Simulation summary

* CdHgSe2 (P3m1, trigonal): PET-MAD-S 1.6 (machine-learned potential) E_f -0.5 eV per atom
* AgCu2Ir (P2/m, monoclinic): PET-OMat-S (machine-learned potential) E_f 0.2 eV per atom
* TaTiSi2 (Pmmm): PBEsol (remark: doubtful: it includes the strain energy of another functional's geometry) E_f -0.5 eV per atom
* AsBInN (P3m1, trigonal): PBE (remark: doubtful: it includes the strain energy of another functional's geometry) E_f 0.0 eV per atom
* As3PZn6 (R-3m, rhombohedral): PET-OMAD-S (machine-learned potential) E_f 0.0 eV per atom
* BCMnSc (P4mm, tetragonal): rVV10 (remark: doubtful: it includes the strain energy of another functional's geometry) E_f -0.2 eV per atom
* Nb2O5Rb (Cmmm, orthorhombic): PBEsol E_f -2.6 eV per atom
* Pb5Se2Te3 (R-3m, rhombohedral): PET-OMat-S (machine-learned potential) E_f -0.5 eV per atom
* Al2O6SrZr (R32, rhombohedral): rev-vdW-DF2 (remark: doubtful: it includes the strain energy of another functional's geometry) E_f -3.3 eV per atom
* EuRb2Zn7 (Cmcm, orthorhombic): PBE+U E_f 0.0 eV per atom
* CMoNZr (R3m, rhombohedral): LDA E_f -1.1 eV per atom
* Cu3Ni (P-6m2, hexagonal): PBEsol E_f 0.0 eV per atom
* Co4Ge3Nd2Sn2 (Cmcm, orthorhombic): PBE E_f -0.3 eV per atom
* HfZr2S6 (P-3m1): r2SCAN (remark: doubtful: it includes the strain energy of another functional's geometry) E_f -1.5 eV per atom
* Ta2NbCN2 (Ima2): AM05 (remark: doubtful: it includes the strain energy of another functional's geometry) E_f -0.9 eV per atom
* Al3B3N5Sb (P3m1, trigonal): PET-MAD-S 1.6 (machine-learned potential) (remark: doubtful: it includes the strain energy of another functional's geometry) E_f -0.4 eV per atom
* KLi6Sc (R-3m, rhombohedral): LAK (remark: doubtful: it includes the strain energy of another functional's geometry) E_f 0.2 eV per atom
* O6PbSr2Zr (P4/mmm, tetragonal): PBEsol (remark: doubtful: it includes the strain energy of another functional's geometry) E_f -2.5 eV per atom
* AsLuPb2S6 (P4/mmm, tetragonal): PBEsol E_f -0.4 eV per atom
* GeNbO6Zr (P3m1, trigonal): WC (remark: doubtful: it includes the strain energy of another functional's geometry) E_f -2.5 eV per atom
* PbCdSe2 (P-6m2): rev-vdW-DF2 E_f -0.3 eV per atom
* N3Sc2Y (Immm, orthorhombic): SevenNet-0 (machine-learned potential) E_f -1.9 eV per atom
* NbIrAl2 (I-4m2): r2SCAN E_f -0.5 eV per atom
* SrZn2 (Cmmm, orthorhombic): PET-OMat-S (machine-learned potential) E_f -0.3 eV per atom
* Ta2Nb3P5 (C2/m): LDA (remark: doubtful: it includes the strain energy of another functional's geometry) E_f -0.6 eV per atom
* AlIn4P2Sb3 (R3m, rhombohedral): PBE E_f -0.1 eV per atom
* GeTiW (C2/m, monoclinic): r2SCAN E_f -0.2 eV per atom
* EuPdRhGe2 (P4/nmm): PBE+U E_f -0.7 eV per atom
* Al2LuO6Sc (P2_1/c, monoclinic): PBEsol E_f -3.1 eV per atom
* NiTi2 (Fm-3m): r2SCAN E_f 0.1 eV per atom; vs experiment: NiTi2 (cubic, Fd-3m): formation enthalpy -80.8 kJ/mol, or -0.279 eV/atom (298 K)
* SeS (C2), C2 order with 100% unlike pairs: PET-MAD-S 1.6 (machine-learned potential) (remark: doubtful: it includes the strain energy of another functional's geometry) E_f 0.1 eV per atom
* CsPt3RbS4 (Cmcm, orthorhombic): LAK (remark: doubtful: it includes the strain energy of another functional's geometry) E_f -1.0 eV per atom